At the PET-OMat-S (machine-learned potential) level, BaSb [No. 189] shows a formation enthalpy of -0.96 eV per atom.